Simulation summary

DFT (LDA) run on SrCd₆ZnAg₃ (Amm2, No. 38), under 6 GPa pressure finished: density of states within about 0.4 eV of the Fermi energy = 0.386 states/eV per atom